First-principles data

Within DD-RSH-CAM, an aluminum interstitial defect (Al$_{i}$) in anatase (TiO$_2$) is found to have a lower-bound Huang-Rhys factor for capture of a hole by the defect with charge +2 of 12.2, a classical barrier for nonradiative hole capture in charge state +2 of 2.39 eV and an E$_{em}$ (radiative h⁺ capture, initial charge +2) of 3.27 eV.